Simulation summary

free-standing (-111) slab of monoclinic (P21/c) Hf₀.₅Zr₀.₅O₂ with 6 cation layers, Hf/Zr alternate-plane ordering, clean, 2 Sc-for-Hf substitution and 1 V_O per 44 Å² surface unit cell, dopants in the surface cation plane by PBEsol on r2SCAN+rVV10 geometries (remark: the same calculation in r2SCAN+rVV10 missed its lab check) => ΔE_seg from the slab center, negative if favorable -0.638 eV per Sc